{"formula": "NbTiO₄", "sg": "Cmmm, #65", "case": "(100) in-plane biaxial strain of -3%", "xc": "optB88-vdW+U", "volume per atom [Å³/atom]": 10.8}